r2SCAN with a full core hole gives an O atom (of a hydroxyl; neighbours Ga at 1.87 Å (which has 4 O), In at 2.21 Å (6 O); H at 0.964 Å; 0.96 Å from the defect) at interstitial H (charge +1; as a hydroxyl; nearest metals Ga at 2.4 Å, In at 2.7 Å, Ga at 3.3 Å, Zn at 3.5 Å and Ga at 3.7 Å) in low-density a-InGaZnO4 (ρ = 4.75 g/cm³) (broadened by 1 eV, energy scale aligned to the experimental peak of ZnO) (remark: not checked against measurements; a learned potential made the glass) a peak cross-section of the O K-edge absorption (1st of 2 peaks) of 1.76 Mb and a peak cross-section of the O K-edge absorption (2nd of 2 peaks) of 0.80 Mb.